Calculated properties

DD-PBE0 on HSE06 geometries run on m-HfO2, In_Hf–Sc_Hf center, defect charge -1, electron spin 1/2, point symmetry ~C1 (remark: a lower, rearranged state exists) finished: integrated spin density summed over all Hf sites = -0.01 electrons, integrated spin density summed over all In sites = 0.00 electrons, integrated spin density summed over all O sites = 1.02 electrons, integrated spin density summed over all Sc sites = -0.01 electrons